Computed values

With r²SCAN, we obtain for La1 Rh1 Si2 Zn1 (I4̄m2) an ε″ (interband, 3 eV) of 12 and an ε″ (interband, 5 eV) of 9.7.

With r²SCAN, we obtain for BaN2 (C2/c) (remark: metallic, and in good metals electrons carry most of the heat) a κ_el at room temperature from the Wiedemann–Franz relation of 50 W/m-K, a bulk modulus divided by modulus of rigidity of 1.91, a longitudinal sound velocity v_L of 4.40 km/s, a v_t of 2.44 km/s, an average sound speed v_avg of 2.72 km/s, a θ_Debye of 306 K and a minimum phonon thermal conductivity of 0.74 W/m-K.

Calculations on Ce1 Cs1 Hg1 S3 (Cmcm) with r²SCAN+rVV10 yield a minimum Hg–S interatomic distance of 2.47 Å, a minimum Ce–S interatomic distance of 2.87 Å and a minimum Cs–S interatomic distance of 3.49 Å.

With r²SCAN, we obtain for tetragonal Mn₂B (I4/mcm) an electric field gradient V_zz at Mn of 2.29 ×10²¹ V/m², an EFG asymmetry parameter η at the Mn site of 0.56, a modulus of the manganese nuclear quadrupole coupling e²Qq/h of 18.2 MHz, a highest Mn NQR frequency of 5.19 MHz, an electric field gradient V_zz at B of 0.92 ×10²¹ V/m² and an EFG asymmetry parameter η at the B site of 0.38.

Calculations on C₂H₆N₄S (C2/c) with HSE yield a calculated E_g^dir of 4.32 eV and a calculated E_g (with SOC) of 4.23 eV.

Calculations on B4 Mo3 Ti3 (Amm2) with r²SCAN (remark: metallic, and in good metals electrons carry most of the heat) yield a bulk modulus divided by modulus of rigidity of 1.31, a longitudinal sound velocity v_L of 8.56 km/s, a v_t of 5.27 km/s, an average sound speed v_avg of 5.81 km/s, a θ_Debye of 771 K and a minimum phonon thermal conductivity of 2.1 W/m-K.

Calculations on Ba4 Co3 O12 Y1 (Cm) with r²SCAN+U yield a single-crystal elastic constant C46 of -1.9 GPa.

Calculations on Bi1 C1 Hf3 (Cmcm) with r²SCAN yield a density of states at the Fermi energy of 0.41 per eV per atom.